Computed values

| compound | symmetry | system | functional | result |
|---|---|---|---|---|
| Cr4Al13Si4 | I-4m2 | As substituting for Si, 1 in 8 | PBEsol | density of states within about 0.4 eV of the Fermi level 0.393 states/eV per atom; spin polarisation near the Fermi level 1.30 %; net spin moment of the cell 2.082 μB; largest spin moment on one atom 0.228 μB |
| fluorite-type PtSn2 | Fm-3m | Ru substituting for Pt, 1 in 8 | PET-OMat-S (machine-learned potential) | substitution energy 0.79 eV |